crystal & symmetry & functional & result \\
\hline
Rh2GeSb & Pmn21 & DFT (r2SCAN) & 11 component of the elastic stiffness tensor in Voigt notation 237 GPa; 12 component of the elastic stiffness tensor in Voigt notation 128 GPa; 13 component of the elastic stiffness tensor in Voigt notation 116 GPa; 22 component of the elastic stiffness tensor in Voigt notation 292 GPa; 23 component of the elastic stiffness tensor in Voigt notation 117 GPa; 33 component of the elastic stiffness tensor in Voigt notation 221 GPa \\
HfTaNb3 & Cmcm & DFT (r2SCAN) & Ta NQCC (absolute value) 107 MHz; position of the highest-frequency peak in the tantalum NQR spectrum 21.2 MHz \\
La5AgSe8 & I-4 & r2SCAN+rVV10 & crystallographic density D_x 6.48 g/cc \\
NbV2Mo3 & P4/mmm & DFT (r2SCAN) & formation energy -0.10 eV/atom \\
TbNiGe2 & Cmcm & DFT (r2SCAN) & plasma energy ħω_p 4.51 eV; root-mean-square Fermi velocity 5.90 ×10⁵ m/s; interconnect figure of merit ρλ 15.6 ×10⁻¹⁶ Ω m²; lowest plasma frequency ω_p 3.50 eV; maximum plasma energy ħω_p 5.01 eV; ρ × λ (best axis) 12.9 ×10⁻¹⁶ Ω m² \\
Sn5GeSe6 & C2/m & r2SCAN+rVV10 & Se 4p orbital occupancy per atom 4.5; DOS-weighted average of E − E_F over occupied Se 4p states -3.70 eV \\
MgSnSe2 & R-3m & DFT (r2SCAN) & conduction-band effective mass 0.30 m_e \\
Au3ZnAl & Cmcm & DFT (r2SCAN) & real dielectric function ε_1(633 nm) -20; imaginary part of the dielectric function at 633 nm 16 \\